## amorphous SiO2 with 4.1 OH per nm², Si atom (in Cl4HOSi2; bonded to 3 Cl and Si) of the adsorbed product of the step O-Si(SiCl3)Cl2* + H2O → O-Si(SiCl3)Cl(OH)* + HCl (earlier: Si2Cl6 binds at O-H and loses Cl as HCl; SiCl3 = trichlorosilyl), coverage 0.69 per nm²
HSE06 ΔSCF on r²SCAN+rVV10 geometries results
remark: not checked against measurements; one small patch, and a learned potential made the glass; the surface is metastable, as it has a lower form; the product may have lower forms
ΔBE(Si 2p3/2) vs. Si bonded to 3 Cl and Si in Si₂Cl₆(g): -0.65 eV